According to MACE-MPA-0 (machine-learned potential), Ni<sub>3</sub>IrSi<sub>8</sub> (R-3m) has a formation energy per atom of -0.38 eV per atom.

At the DFT (PBEsol) level, ordered ZnS<sub>0.5</sub>Se<sub>0.5</sub> (P-4m2) shows a formation energy per atom of -0.73 eV per atom.

At the DFT (PBE) level, TiSnSr<sub>2</sub>O<sub>6</sub> (P4/mmm) shows a formation energy per atom of -2.66 eV per atom.

At the DFT (PBE) level, TaSiC<sub>2</sub> (P3m1) (P3m1 configuration, 38% heteroatomic pairs) shows a formation energy per atom of 0.04 eV per atom.

At the DFT (PBE) level, CoIr<sub>2</sub>FeTi<sub>4</sub> (R-3m) (remark: doubtful: it includes the strain energy of another functional's geometry) shows a formation energy per atom of -0.65 eV per atom.

At the r2SCAN meta-GGA level, TaSi3C4 (Cm) shows a formation energy per atom of 0.44 eV per atom.

At the DFT (PBEsol) level, Mo<sub>3</sub>Ag (R-3m) (remark: doubtful: it includes the strain energy of another functional's geometry) shows a formation energy per atom of 0.57 eV per atom.

According to PET-OMat-S (machine-learned potential), VHfCo<sub>4</sub>Si<sub>4</sub> (Cmmm) has a formation energy per atom of -0.55 eV per atom.